Computed values

NbGaSbO5 in P-1 | r2SCAN+rVV10 | ρ 6.03 g/cm³ | E_compound − E_competing phases 78 meV atom⁻¹ | cohesive energy 5.56 eV/atom | electronic density of states at the Fermi level N(EF) 0.02 per eV per atom
MoCuO4 in Cmcm | r2SCAN+U | ΔHf -1.51 eV/atom [measured: MoCuO4 (P-1): formation enthalpy -225 kcal/mol (298 K)]
AgZn2InSe4 in I-4, light: sun, lifetime: 1, gap: HSE06, bands: hse06 | HSE06, with r2SCAN's spin-orbit correction | calculated energy gap of the cell's light-absorbing material 1.36 eV
FeThC in P4_2/mmc | DFT-r2SCAN | net magnetic moment μ 0.00 μ_B/atom
tetragonal CuFe2O4 in I41/amd | r2SCAN+U | highest magnetic moment on any atom 3.97 μB | abs(P(EF)) 100 % | lowest energy among non-FM spin configurations, referenced to FM -69 meV per magnetic atom
SrFe2O3(OH)2·9H2O in P-1 | r2SCAN+rVV10 | highest magnetic moment on any atom 3.52 μB | net magnetization 0.00 T | lowest energy among non-FM spin configurations, referenced to FM -336 meV per magnetic atom
K2Na2VMo3O12 in Cc | DFT-r2SCAN | calculated VBM–CBM gap 1.04 eV
VMg3N2Se2 in P2_1/c | r2SCAN+rVV10 | ρ 4.02 g/cm³ | E_compound − E_competing phases 127 meV atom⁻¹ | cohesive energy 4.41 eV/atom
TiAl2S4 in P-4m2 | r2SCAN+rVV10 | ρ 3.03 g/cm³ | E_compound − E_competing phases 48 meV atom⁻¹ | cohesive energy 4.87 eV/atom | electronic density of states at the Fermi level N(EF) 0.07 per eV per atom
W2Au3P5 in Pmn21 | PET-MAD, harmonic, on a structure that the potential relaxed and DFT didn't | MLIP-predicted lowest ω_opt(Γ) (< 0 if imaginary) 9 cm^-1 | highest zone-centre mode wavenumber from an ML force field neglecting LO/TO splitting 553 cm^-1 | lowest phonon frequency at cell-doubling wavevectors from a machine-learning potential (negative if imaginary) 4 cm^-1 | most negative phonon frequency (MLIP, 0 if no imaginary modes) 0 cm^-1 | highest phonon wavenumber calculated with a machine-learning force field 553 cm^-1 | average vibrational frequency calculated with a machine-learned force field 217 cm^-1
AuF in C2/m | DFT-r2SCAN | average volume per atom 17.9 A^3/atom
RuCoSmCaSi2 in P4/nmm | DFT-r2SCAN (remark: 4f moments left out) | highest magnetic moment on any atom 0.98 μB | net magnetization 0.13 T | abs(P(EF)) 25 % | lowest energy among non-FM spin configurations, referenced to FM 4 meV per magnetic atom
Hf2CoO5 in Cc | r2SCAN+U | ρ 8.38 g/cm³ | E_compound − E_competing phases 77 meV atom⁻¹
Pr4Co3O10 in P21/c | r2SCAN+U (remark: 4f levels left out) | calculated VBM–CBM gap 0.00 eV
Ni2NbAs3 in P-6m2 | r2SCAN+rVV10 | average volume per atom 15.1 A^3/atom
AgFe2Ge in I4/mmm | DFT-r2SCAN | average volume per atom 14.8 A^3/atom